Relaxed structures from a DFT study of CH3OH adsorbed on Si/Ti-terminated Ti5Si3(0001)

They can include metastable forms and reference structures, such as a clean host or a free molecule. Learned potentials proposed many of the starting structures, and made any amorphous part.

A slab (CH4OSi36Ti54, net moment 1.6 μB), relaxed in rev-vdW-DF2 with the first 48 atoms held:
96
Lattice="12.894 0 0 -6.447 11.1665 0 0 0 25" pbc="T T F"
Si 6.447 0.807 6
Si 2.525 1.458 6
Si 10.369 1.458 6
Ti 0 1.858 6
Ti 4.838 2.793 6
Ti 8.056 2.793 6
Si 0 4.529 6
Si 3.922 5.18 6
Si 8.972 5.18 6
Ti 6.447 5.58 6
Ti -1.609 6.515 6
Ti 1.609 6.515 6
Si 6.447 8.251 6
Si -2.525 8.902 6
Si 2.525 8.902 6
Ti 0 9.303 6
Ti -4.838 10.237 6
Ti 4.838 10.237 6
Ti 4.298 0 7.276
Ti 8.596 0 7.276
Ti -2.149 3.722 7.276
Ti 2.149 3.722 7.276
Ti -4.298 7.444 7.276
Ti 4.298 7.444 7.276
Ti 1.609 0.929 8.552
Ti 11.285 0.929 8.552
Ti 6.447 1.864 8.552
Si 3.922 2.264 8.552
Si 8.972 2.264 8.552
Si 0 2.915 8.552
Ti 4.838 4.651 8.552
Ti 8.056 4.651 8.552
Ti 0 5.586 8.552
Si -2.525 5.987 8.552
Si 2.525 5.987 8.552
Si 6.447 6.637 8.552
Ti -1.609 8.373 8.552
Ti 1.609 8.373 8.552
Ti 6.447 9.308 8.552
Si -3.922 9.709 8.552
Si 3.922 9.709 8.552
Si 0 10.36 8.552
Ti 4.298 0 9.829
Ti 8.596 0 9.829
Ti -2.149 3.722 9.829
Ti 2.149 3.722 9.829
Ti -4.298 7.444 9.829
Ti 4.298 7.444 9.829
Si 6.446 0.768 11.097
Si 2.55 1.477 11.085
Si 10.34 1.474 11.086
Ti -0.003 1.828 11.081
Ti 4.864 2.808 11.086
Ti 8.028 2.809 11.081
Si 0 4.495 11.086
Si 3.893 5.197 11.093
Si 9.004 5.2 11.096
Ti 6.447 5.55 11.087
Ti -1.579 6.532 11.075
Ti 1.587 6.528 11.068
Si 6.442 8.22 11.085
Si 2.554 8.919 11.086
Ti 0.001 9.267 11.075
Ti -4.877 10.26 11.069
Ti 4.862 10.255 11.081
Si -2.558 8.921 11.152
Ti 4.284 0.021 12.536
Ti 8.607 0.003 12.534
Ti 2.144 3.718 12.538
Ti 10.748 3.709 12.534
Ti 8.568 7.447 12.537
Ti 4.3 7.45 12.538
Ti -0.004 5.595 13.445
Ti 1.598 8.374 13.446
Ti 11.271 0.938 13.464
Ti 1.619 0.956 13.462
Ti 6.444 1.862 13.465
Ti 4.815 4.664 13.472
Ti 8.058 4.656 13.467
Ti 6.43 9.286 13.463
Si -2.509 5.992 13.625
Si -3.988 9.747 13.626
Si 0.001 10.344 13.629
Si 3.954 2.295 13.693
Si 8.934 2.286 13.68
Si -0.005 2.884 13.679
Si 2.489 6.008 13.659
Si 6.436 6.593 13.694
Ti -1.667 8.413 13.66
Si 3.947 9.729 13.678
O -1.835 8.377 15.802
H -2.453 7.648 16.009
H -1.264 10.228 16.461
H -3.029 9.929 16.566
C -2.031 9.489 16.714
H -1.902 9.136 17.746

A slab (CH4OSi36Ti54, net moment 1.4 μB), relaxed in rev-vdW-DF2 with the first 48 atoms held:
96
Lattice="12.894 0 0 -6.447 11.1665 0 0 0 25" pbc="T T F"
Si 6.447 0.807 6
Si 2.525 1.458 6
Si 10.369 1.458 6
Ti 0 1.858 6
Ti 4.838 2.793 6
Ti 8.056 2.793 6
Si 0 4.529 6
Si 3.922 5.18 6
Si 8.972 5.18 6
Ti 6.447 5.58 6
Ti -1.609 6.515 6
Ti 1.609 6.515 6
Si 6.447 8.251 6
Si -2.525 8.902 6
Si 2.525 8.902 6
Ti 0 9.303 6
Ti -4.838 10.237 6
Ti 4.838 10.237 6
Ti 4.298 0 7.276
Ti 8.596 0 7.276
Ti -2.149 3.722 7.276
Ti 2.149 3.722 7.276
Ti -4.298 7.444 7.276
Ti 4.298 7.444 7.276
Ti 1.609 0.929 8.552
Ti 11.285 0.929 8.552
Ti 6.447 1.864 8.552
Si 3.922 2.264 8.552
Si 8.972 2.264 8.552
Si 0 2.915 8.552
Ti 4.838 4.651 8.552
Ti 8.056 4.651 8.552
Ti 0 5.586 8.552
Si -2.525 5.987 8.552
Si 2.525 5.987 8.552
Si 6.447 6.637 8.552
Ti -1.609 8.373 8.552
Ti 1.609 8.373 8.552
Ti 6.447 9.308 8.552
Si -3.922 9.709 8.552
Si 3.922 9.709 8.552
Si 0 10.36 8.552
Ti 4.298 0 9.829
Ti 8.596 0 9.829
Ti -2.149 3.722 9.829
Ti 2.149 3.722 9.829
Ti -4.298 7.444 9.829
Ti 4.298 7.444 9.829
Si 6.452 0.775 11.087
Si 10.337 1.476 11.085
Ti -0.003 1.82 11.07
Ti 4.874 2.815 11.073
Ti 8.031 2.811 11.08
Si 0.001 4.487 11.1
Si 3.897 5.2 11.086
Si 9 5.197 11.086
Ti 6.449 5.551 11.081
Ti -1.58 6.531 11.084
Ti 1.582 6.528 11.085
Si 6.446 8.216 11.086
Si -2.559 8.922 11.099
Si 2.552 8.917 11.091
Ti -0.001 9.272 11.085
Ti 4.857 10.249 11.066
Ti -4.872 10.253 11.073
Si 2.556 1.475 11.158
Ti 4.322 0.001 12.535
Ti 8.596 0.002 12.537
Ti 2.167 3.74 12.538
Ti 10.731 3.731 12.534
Ti 4.3 7.443 12.538
Ti 8.596 7.434 12.536
Ti 11.311 0.918 13.434
Ti 6.454 9.336 13.439
Ti 6.472 1.838 13.467
Ti 4.83 4.682 13.464
Ti 8.069 4.658 13.465
Ti 0.006 5.577 13.469
Ti -1.619 8.386 13.473
Ti 1.629 8.383 13.467
Si 4 2.304 13.632
Si -0.004 2.897 13.617
Si -3.942 9.718 13.636
Ti 1.675 0.964 13.67
Si 8.953 2.281 13.675
Si -2.485 6.011 13.684
Si 2.495 6.016 13.691
Si 6.453 6.611 13.675
Si 3.958 9.728 13.666
Si 0.012 10.316 13.689
O 1.913 1.205 15.803
H 2.338 2.075 15.945
H -5.927 11.118 16.62
C 0.918 0.952 16.823
H 0.108 1.693 16.759
H 1.397 0.973 17.812

A slab (CH4OSi36Ti54, net moment 1.6 μB), relaxed in rev-vdW-DF2 with the first 48 atoms held:
96
Lattice="12.894 0 0 -6.447 11.1665 0 0 0 25" pbc="T T F"
Si 6.447 0.807 6
Si 2.525 1.458 6
Si 10.369 1.458 6
Ti 0 1.858 6
Ti 4.838 2.793 6
Ti 8.056 2.793 6
Si 0 4.529 6
Si 3.922 5.18 6
Si 8.972 5.18 6
Ti 6.447 5.58 6
Ti -1.609 6.515 6
Ti 1.609 6.515 6
Si 6.447 8.251 6
Si -2.525 8.902 6
Si 2.525 8.902 6
Ti 0 9.303 6
Ti -4.838 10.237 6
Ti 4.838 10.237 6
Ti 4.298 0 7.276
Ti 8.596 0 7.276
Ti -2.149 3.722 7.276
Ti 2.149 3.722 7.276
Ti -4.298 7.444 7.276
Ti 4.298 7.444 7.276
Ti 1.609 0.929 8.552
Ti 11.285 0.929 8.552
Ti 6.447 1.864 8.552
Si 3.922 2.264 8.552
Si 8.972 2.264 8.552
Si 0 2.915 8.552
Ti 4.838 4.651 8.552
Ti 8.056 4.651 8.552
Ti 0 5.586 8.552
Si -2.525 5.987 8.552
Si 2.525 5.987 8.552
Si 6.447 6.637 8.552
Ti -1.609 8.373 8.552
Ti 1.609 8.373 8.552
Ti 6.447 9.308 8.552
Si -3.922 9.709 8.552
Si 3.922 9.709 8.552
Si 0 10.36 8.552
Ti 4.298 0 9.829
Ti 8.596 0 9.829
Ti -2.149 3.722 9.829
Ti 2.149 3.722 9.829
Ti -4.298 7.444 9.829
Ti 4.298 7.444 9.829
Si 6.447 0.772 11.085
Si 2.561 1.48 11.1
Si 10.342 1.474 11.091
Ti 0.002 1.829 11.087
Ti 4.871 2.812 11.072
Ti 8.036 2.805 11.068
Si -0.004 4.498 11.085
Si 9.002 5.197 11.084
Ti 6.448 5.545 11.078
Ti -1.586 6.532 11.08
Ti 1.57 6.538 11.07
Si 6.447 8.214 11.097
Si -2.555 8.919 11.086
Si 2.55 8.922 11.087
Ti -0.003 9.273 11.082
Ti -4.866 10.256 11.082
Ti 4.864 10.253 11.086
Si 3.888 5.2 11.155
Ti 8.593 0 12.538
Ti -2.147 3.725 12.537
Ti 2.122 3.729 12.539
Ti -4.293 7.448 12.535
Ti 4.286 7.466 12.536
Ti -2.146 11.154 12.534
Ti 6.442 1.882 13.438
Ti 8.041 4.647 13.438
Ti 1.611 0.934 13.466
Ti 11.263 0.943 13.47
Ti -0.02 5.566 13.461
Ti -1.623 8.381 13.464
Ti 1.623 8.402 13.466
Ti 6.443 9.296 13.469
Si 3.938 2.272 13.617
Si 2.456 6.029 13.634
Si 6.449 6.611 13.643
Si 8.935 2.288 13.667
Si -0.011 2.873 13.695
Ti 4.766 4.69 13.671
Si -2.503 6.006 13.674
Si -3.96 9.73 13.68
Si 3.955 9.742 13.69
Si -0.004 10.33 13.678
O 4.677 4.809 15.81
H 5.56 4.986 16.182
H 2.821 4.118 16.312
C 3.826 4.11 16.749
H 4.168 3.072 16.872
H 3.827 4.645 17.708

A slab (CH4OSi36Ti54, net moment 3.8 μB), relaxed in rev-vdW-DF2 with the first 48 atoms held:
96
Lattice="12.894 0 0 -6.447 11.1665 0 0 0 25" pbc="T T F"
Si 6.447 0.807 6
Si 2.525 1.458 6
Si 10.369 1.458 6
Ti 0 1.858 6
Ti 4.838 2.793 6
Ti 8.056 2.793 6
Si 0 4.529 6
Si 3.922 5.18 6
Si 8.972 5.18 6
Ti 6.447 5.58 6
Ti -1.609 6.515 6
Ti 1.609 6.515 6
Si 6.447 8.251 6
Si -2.525 8.902 6
Si 2.525 8.902 6
Ti 0 9.303 6
Ti -4.838 10.237 6
Ti 4.838 10.237 6
Ti 4.298 0 7.276
Ti 8.596 0 7.276
Ti -2.149 3.722 7.276
Ti 2.149 3.722 7.276
Ti -4.298 7.444 7.276
Ti 4.298 7.444 7.276
Ti 1.609 0.929 8.552
Ti 11.285 0.929 8.552
Ti 6.447 1.864 8.552
Si 3.922 2.264 8.552
Si 8.972 2.264 8.552
Si 0 2.915 8.552
Ti 4.838 4.651 8.552
Ti 8.056 4.651 8.552
Ti 0 5.586 8.552
Si -2.525 5.987 8.552
Si 2.525 5.987 8.552
Si 6.447 6.637 8.552
Ti -1.609 8.373 8.552
Ti 1.609 8.373 8.552
Ti 6.447 9.308 8.552
Si -3.922 9.709 8.552
Si 3.922 9.709 8.552
Si 0 10.36 8.552
Ti 4.298 0 9.829
Ti 8.596 0 9.829
Ti -2.149 3.722 9.829
Ti 2.149 3.722 9.829
Ti -4.298 7.444 9.829
Ti 4.298 7.444 9.829
Si 6.447 0.764 11.1
Si 2.553 1.474 11.111
Si 10.34 1.475 11.11
Ti 0 1.826 11.054
Ti 4.869 2.806 11.088
Ti 8.024 2.806 11.085
Si 0 4.486 11.118
Si 3.901 5.197 11.083
Si 8.993 5.197 11.082
Ti 6.447 5.549 11.08
Ti -1.586 6.527 11.076
Ti 1.586 6.526 11.073
Si 6.447 8.216 11.071
Si -2.56 8.921 11.098
Si 2.558 8.92 11.097
Ti -0.001 9.261 11.087
Ti -4.874 10.257 11.079
Ti 4.872 10.256 11.082
Ti 4.296 0.003 12.546
Ti 8.599 -0.001 12.545
Ti 2.207 3.734 12.53
Ti 10.688 3.737 12.53
Ti 4.315 7.436 12.534
Ti 8.579 7.433 12.534
Ti 0.001 5.672 13.449
Ti 11.324 0.945 13.497
Ti 1.579 0.952 13.507
Ti 6.449 1.839 13.479
Si 0 3.02 13.512
Ti 4.827 4.64 13.464
Ti 8.067 4.638 13.464
Ti -1.624 8.379 13.473
Ti 1.623 8.378 13.473
Ti 6.445 9.214 13.451
Si -3.958 9.723 13.641
Si 3.957 9.723 13.649
Si 3.949 2.264 13.697
Si 8.95 2.262 13.692
Si -2.503 6.012 13.684
Si 2.505 6.011 13.679
Si 6.447 6.574 13.691
Si 0 10.319 13.678
O 0.02 0.603 15.23
H -0.026 1.552 15.52
H 6.87 9.9 16.033
C 6.447 10.854 16.381
H 5.413 10.726 16.724
H 0.647 0.093 17.168

A slab (CH4OSi36Ti54, net moment 1.7 μB), relaxed in rev-vdW-DF2 with the first 48 atoms held:
96
Lattice="12.894 0 0 -6.447 11.1665 0 0 0 25" pbc="T T F"
Si 6.447 0.807 6
Si 2.525 1.458 6
Si 10.369 1.458 6
Ti 0 1.858 6
Ti 4.838 2.793 6
Ti 8.056 2.793 6
Si 0 4.529 6
Si 3.922 5.18 6
Si 8.972 5.18 6
Ti 6.447 5.58 6
Ti -1.609 6.515 6
Ti 1.609 6.515 6
Si 6.447 8.251 6
Si -2.525 8.902 6
Si 2.525 8.902 6
Ti 0 9.303 6
Ti -4.838 10.237 6
Ti 4.838 10.237 6
Ti 4.298 0 7.276
Ti 8.596 0 7.276
Ti -2.149 3.722 7.276
Ti 2.149 3.722 7.276
Ti -4.298 7.444 7.276
Ti 4.298 7.444 7.276
Ti 1.609 0.929 8.552
Ti 11.285 0.929 8.552
Ti 6.447 1.864 8.552
Si 3.922 2.264 8.552
Si 8.972 2.264 8.552
Si 0 2.915 8.552
Ti 4.838 4.651 8.552
Ti 8.056 4.651 8.552
Ti 0 5.586 8.552
Si -2.525 5.987 8.552
Si 2.525 5.987 8.552
Si 6.447 6.637 8.552
Ti -1.609 8.373 8.552
Ti 1.609 8.373 8.552
Ti 6.447 9.308 8.552
Si -3.922 9.709 8.552
Si 3.922 9.709 8.552
Si 0 10.36 8.552
Ti 4.298 0 9.829
Ti 8.596 0 9.829
Ti -2.149 3.722 9.829
Ti 2.149 3.722 9.829
Ti -4.298 7.444 9.829
Ti 4.298 7.444 9.829
Si 6.447 0.772 11.084
Si 2.552 1.473 11.091
Si 10.336 1.477 11.097
Ti 0 1.828 11.086
Ti 4.857 2.804 11.069
Ti 8.024 2.81 11.077
Si 0.005 4.498 11.087
Si 3.892 5.197 11.085
Ti 6.446 5.543 11.072
Ti -1.571 6.538 11.071
Ti 1.584 6.533 11.081
Si 6.448 8.209 11.1
Si -2.55 8.921 11.085
Si 2.554 8.919 11.086
Ti 0.003 9.273 11.08
Ti -4.864 10.25 11.086
Ti 4.867 10.252 11.083
Si 9.005 5.199 11.155
Ti -2.123 3.723 12.536
Ti 2.15 3.724 12.538
Ti -4.279 7.463 12.538
Ti 4.286 7.45 12.535
Ti -2.147 11.164 12.538
Ti 2.15 11.158 12.535
Ti 6.452 1.882 13.438
Ti 4.856 4.646 13.438
Ti 1.632 0.94 13.469
Ti 11.276 0.94 13.47
Ti 0.019 5.56 13.466
Ti -1.617 8.402 13.462
Ti 1.624 8.382 13.464
Ti 6.452 9.303 13.466
Si 8.948 2.276 13.641
Si -2.453 6.026 13.635
Si 6.445 6.619 13.619
Si 3.961 2.285 13.668
Si 0.012 2.87 13.691
Ti 8.126 4.694 13.672
Si 2.502 6.004 13.676
Si -3.953 9.739 13.693
Si 3.961 9.732 13.682
Si 0.006 10.331 13.675
O 8.277 4.707 15.808
H 7.984 3.853 16.175
H 8.592 6.663 16.31
C 8.1 5.79 16.753
H 7.03 6 16.893
H 8.581 5.526 17.704
